K1 O5 Sr2 Ta1 in Immm by r2SCAN -> E<sub>form</sub> -2.99 eV atom⁻¹
Ca1 Hf15 O31 in P1 by r2SCAN -> E<sub>form</sub> -3.74 eV atom⁻¹
Ga1 Mg2 O6 Sb1 in R3 by HSE06 -> E<sub>form</sub> -2.16 eV atom⁻¹
Cu1 O11 V4 in Cm by r²SCAN+U -> E<sub>form</sub> -2.09 eV atom⁻¹
4H-ZnSe in P63mc by r2SCAN -> E<sub>form</sub> -0.85 eV atom⁻¹; vs lab value: ZnSe (F-43m): formation enthalpy -164.54 kJ/mol, or -0.85267 eV/atom (298 K)
As2 Ca1 Zn2 in P-3m1 by r²SCAN+rVV10 -> E<sub>form</sub> -0.80 eV atom⁻¹
ordered Ta<sub>0.25</sub>Nb<sub>0.75</sub>Te<sub>2</sub> in P-6m2 by vdW-DF3-opt2 -> E<sub>form</sub> -0.41 eV atom⁻¹
Li1 S1 Sb1 in P4/nmm by r²SCAN+rVV10 -> E<sub>form</sub> -0.82 eV atom⁻¹